optB88-vdW//rev-vdW-DF2 run on CH3F on Co/Si-terminated CoSi2(110) (remark: the same calculation in rev-vdW-DF2 missed its lab check on binding energies) finished: adsorption Gibbs free energy ΔG_ads(T, p) at T = 200 °C and p = 10 Pa, harmonic approximation = 0.69 eV, adsorption Gibbs free energy ΔG_ads(T, p) at T = 300 °C and p = 10 Pa, harmonic approximation = 0.89 eV, adsorption Gibbs free energy ΔG_ads(T, p) at T = 400 °C and p = 10 Pa, harmonic approximation = 1.08 eV
harmonic transition-state theory on RPBE//rev-vdW-DF2 run on the reaction Si2H6* → SiH3SiH2* + H* on Ni-terminated δ-Ni2Si(100) (axes b < a < c) precovered with 13.4 Si per nm², 1.05 nm² cell (remark: the surface itself rearranges; the reactant is unbound in this method, so this means little) finished: lg(k_fwd/s⁻¹) at 200 °C = 5.8, lg(k_fwd/s⁻¹) at 300 °C = 6.9, lg(k_fwd/s⁻¹) at 400 °C = 7.6
LAK with a full core hole on r2SCAN geometries run on amorphous Ga-Zn oxide (Ga:Zn = 2:1), O atom (neighbours Ga at 1.79 Å (which has 4 O), Ga at 1.82 Å (4 O), Zn at 2.10 Å (5 O); 3.01 Å from the defect) at an O vacancy (charge +2; the missing O was bonded to 3 Ga; nearest metals Ga at 2.0 Å, Ga at 2.5 Å, Ga at 3.1 Å, Ga at 3.5 Å and Ga at 3.5 Å), 1 eV broadening, energy scale calibrated to ZnO's measured peak (remark: such values missed their lab check; a learned potential made the glass) finished: oxygen K-edge XAS onset (0.25 Mb cross-section threshold) = 532.16 eV, centre of gravity of the oxygen K-edge X-ray absorption spectrum over 528–548 eV = 538.51 eV, O K-edge XAS peak position (1st of 3 peaks) = 534.6 eV, O K-edge photoabsorption peak location (no. 2 of 3) = 539.4 eV, E_peak (O K-edge absorption, peak 3 of 3) = 544.8 eV
hybrid DFT (HSE06) run on vacant O site near the interface of SiO2 on both polar faces of GaN, 1.2 Å into the amorphous SiO2 from interface 1, the Ga face, (0001), of GaN against SiO2, total charge 0, reaction: the O vacancy + H2 → 2 H on its cations (remark: one path at one site in one model; not checked against measurements) finished: EIS relative to neutral site + H2(g) = -0.07 eV, energy of the transition state with respect to the neutral site plus free H2 = 1.51 eV, EFS − E(site⁰) − E(H2, gas) = -1.02 eV
PBEsol at r2SCAN's lattice run on wurtzite GaN (space group P63mc), F on N's site next to In on Ga's site, charge +2, Cs symmetry, atom: the defect's F, with 3 Ga and 1 In as neighbours finished: largest wavenumber from the one-atom partial Hessian (rest of the 72-site supercell frozen, one k-point) = 287 cm^-1
PBEsol ΔSCF on r2SCAN+rVV10 geometries run on clean Mo(110), C atom (bonded to 3 H and C, and to Mo of the surface) of intact adsorbed Ta(NtBu)(NEt2)3, surface coverage 0.65 nm⁻² (remark: not checked against measurements) finished: core-level C 1s binding-energy shift (relative to C bonded to 3 H and C in gaseous Ta(NtBu)(NEt2)3, a mean over 6 such atoms, after adding the adsorbate-free surface's work function) = -0.75 eV
LDA on PBEsol geometries run on cubic Al2Pt (space group Fm-3m), random substitution of platinum by aluminum, defect-to-lattice-site ratio 5.8:100, corresponding to 17% of the platinum positions finished: N(EF) = 0.37 states/(eV atom)
PBEsol ΔSCF on r2SCAN+rVV10 geometries run on clean Ta(110), surface Ta atom (bonded to H and 10 Ta; level with the adsorbate-free surface's top heavy atom; one of 4 alike) beside reacted SiH4 (split into SiH (on Ta) and 3 × H (on Ta)), surface coverage 0.81 nm⁻² (remark: its lab check passed, but had no case like this; other products may be lower) finished: Ta 4f7/2 core-level binding energy relative to EF (calibrated against one experimental peak) = 21.86 eV, Ta 4f7/2 relative binding energy (substrate line set to zero) = 0.30 eV
PBEsol + non-self-consistent spin-orbit coupling on rescaled r2SCAN geometries run on cubic AlNb3 (space group Pm-3n), freestanding 0.49-nm-thick (111)-oriented thin film, 7 atomic layers thick, Al-terminated top and bottom, current in the [1-21] direction at 300 K (remark: not checked against measurements; very sensitive to the Fermi level) finished: G_ball/W (ΔEF = -0.2 eV) = 3.88 G₀/nm, G_ball/W (ΔEF = -0.1 eV) = 4.12 G₀/nm, G_ball/W (ΔEF = +0.1 eV) = 2.16 G₀/nm, G_ball/W (ΔEF = +0.2 eV) = 2.49 G₀/nm
DFT (r2SCAN) run on excess hydrogen atom in a-Ta50C25N25, in one cell, at the highest saddle of the easiest endless path, with nearby atoms Ta 1.76, Ta 1.80, Ta 1.81, N 1.97 Å away (remark: a learned potential made the glass) finished: magnitude of the imaginary mode of H in a rigid host, lowest of three modes = 276 cm^-1, H vibrational frequency (host atoms fixed, middle of three modes) = 1812 cm^-1, highest of the three local vibrational mode (LVM) frequencies of H in the frozen host = 2020 cm^-1
DFT (r2SCAN) run on amorphous In-Ga oxide (In:Ga = 2:1), O atom (bonded to 2 In and 1 Ga; 2.70 Å from the defect) at interstitial H (charge -1; as H on metal; nearest metals Ga at 1.6 Å, In at 2.3 Å, In at 2.9 Å, In at 3.5 Å and In at 3.6 Å) (remark: not checked against measurements; a learned potential made the glass; usually not the lowest form at this charge; includes a lasting rearrangement of the glass; without the cell's charged background, about 0.2 eV higher per unit of positive charge; with the core hole its sign may differ) finished: initial-state O 1s binding energy relative to the average for oxygen in the defect-free film = -0.04 eV, initial-state O 1s core-level binding energy shift relative to the same atom in the defect-free structure = -0.06 eV
HSE06 ΔSCF on r2SCAN geometries run on amorphous multicomponent oxide with In, Ga and Zn cations in a mole ratio of 1:4:1, Ga atom (neighbours O at 1.86, 1.87, 1.95 and 2.17 Å; H at 1.75 Å; nearest metal Ga at 2.93 Å; 1.75 Å from the defect) at an O vacancy holding one H (charge +1; as H on metal; the missing O was bonded to 1 In, 1 Ga and 1 Zn; nearest metals Ga at 1.9 Å, In at 2.2 Å, Zn at 2.2 Å, Ga at 3.4 Å and Ga at 3.6 Å) (remark: not checked against measurements; a learned potential made the glass; without the cell's charged background, about 0.2 eV higher per unit of positive charge) finished: XPS chemical shift ΔEb of the Ga 2p level relative to its mean in the defect-free film = 0.46 eV
DFT (r2SCAN) run on hexagonal NbSi2 (space group P6222), Na incorporated on the Si sublattice, Δμi ≤ 0 and vacancy E_f ≥ 0 as the only bounds on the rich limits, no limits from other compounds (remark: not checked against measurements) finished: dissolution energy of Na from bulk Na (Nb-rich) = 2.38 eV, dissolution energy of Na from bulk Na (Si-rich) = 3.19 eV
r2SCAN+rVV10 run on hydroxylated α-Al2O3(0001) (5.1 terminal OH nm⁻², 5.1 bridging OH nm⁻²), reaction O-H* + SiH2Cl2 → O-SiH2Cl* + HCl (first ligand exchange), lateral cell size 1.37 nm² (remark: this method missed its lab check on barriers; the saddle covers only part of the step) finished: forward activation energy Ea (from the initial state) = 0.22 eV, energy of the transition state with respect to the infinitely separated reactants = -0.28 eV, reverse barrier from an intermediate = 0.50 eV, overall kinetic barrier (largest E_later − E_earlier over all pairs of states, counting desorption) = 0.22 eV
PBEsol (partly with r2SCAN force constants) + T-matrix run on rutile O2Sn (space group P42/mnm), Be incorporated on the Sn sublattice, charge state -2, Be relaxed off-center (remark: not checked against measurements; the defect's scattering is probably a little low; a charged defect's resonance can depend on the cell's size) finished: ν_res, lowest resonant scattering frequency of phonons, sharp or broad, from phase shifts = 4.3 THz
rev-vdW-DF2//r2SCAN+rVV10 run on HfF4(-111), reaction HfCl3* + F* → Hf vacancy + HfFCl3(g) at a top Hf atom (originally bonded to 6 F), A = 1.78 nm² per surface cell (remark: not checked against measurements; a state may be metastable) finished: desorption energy of the volatile etch product = 2.00 eV